{"compound": "one H2O molecule on free-standing graphene with a trivacancy", "system": "in its physisorption well", "method": "r2SCAN+rVV10", "remark": "the molecule can also react with the sheet", "maximum O-H bond length of the molecule [Å]": 0.967, "maximal single-atom displacement in the host sheet [Å]": 0.02, "M_tot (spin) [μ_B]": 1}